{"formula": "La-doped HfO2/SiO2 on Si(001)", "case": "Si atom (bonded to 1 F at 1.60 Å, 1 O at 1.64 Å and 2 Si at 2.33 Å; bonded to the added F; 0.6 Å into the Si from the Si/SiO2 interface at the channel's upper face) at a Si dangling bond (backed by two Si and one O) with added F (charge 0; 0.1 Å into the amorphous SiO2 from the Si/SiO2 interface at the channel's upper face) in a stack", "xc": "HSE06 ΔSCF", "remark": "atoms' shifts narrowly missed their lab check; one small model of the interface; the frozen core made Si's shifts 12% too large in test molecules", "Si 2p binding energy shift with respect to the same atom without the defect [eV]": 0.87}